Formula	Theory	Result
In displaced from its lattice site in InSb	VASP (LDA)	energy barrier for return 0.522 eV; relaxation volume of the pair -20.2 Å^3
Tl knock-out event in InP at −0.2% lattice strain	PBEsol with the dimer method	energy barrier for return 0.274 eV